* amorphous gallium-zinc oxide (1:2 Ga:Zn), O atom (bonded to 3 Ga; 3.31 Å from the defect) at interstitial H (charge -1; as a hydroxyl; nearest metals Ga at 2.3 Å, Ga at 2.5 Å, Ga at 2.5 Å, Zn at 3.0 Å and Zn at 3.5 Å): LAK on r2SCAN geometries (remark: such values missed their lab check; a learned potential made the glass; metals trap two of the electrons, and in HSE06 such forms are almost never as stable as charge +1) quadrupole coupling C_Q of ¹⁷O 5.73 MHz